First-principles data

compound & space group & case & theory & remark & result \\
\hline
TiSi2C3 & P3m1, no. 156 & +1% equibiaxial strain in (10-10) & DFT-PBEsol & - & volume 11.3 Å³ per atom \\
ordered Ta0.5Nb0.5N & Pmm2, no. 25 & - & r2SCAN+SOC & doubtful & hole mass (harmonic mean over directions) 0.166 m_e \\
Cd2Sc3InO8 & R-3m, no. 166 & (0001) biaxial strain, ε∥ = -3.6%, ε⊥ = 0 & DFT-PBEsol & - & lowest optical phonon at the zone centre (negative if imaginary) 77.60 cm⁻¹; mean electronic relative permittivity 4.603; long-wavelength refractive index (mean over directions) 2.145; birefringence (extraordinary less ordinary index) 0.048 \\
1T-PdSe2 & P-3m1, no. 164 & under uniaxial strain of -2% in the [0001] direction & DFT (LDA) & - & lowest optical phonon at the zone centre (negative if imaginary) 114.3 cm⁻¹ \\
SbInO3 & Pna2_1, no. 33 & - & mBEEF & - & formation energy -1.52 eV per atom \\
LiZn3 & P63/mmc & - & DFT-PBEsol & - & density of states within about 0.2 eV of the Fermi level 0.242 states/eV per atom \\
Au2AgIn & P4/mmm, no. 123 & - & SCAN+rVV10 & - & volume 17.8 Å³ per atom \\
Ge4Si3C & Pm, no. 6 & - & optB88-vdW & - & density of states within about 0.2 eV of the Fermi level 0.120 states/eV per atom \\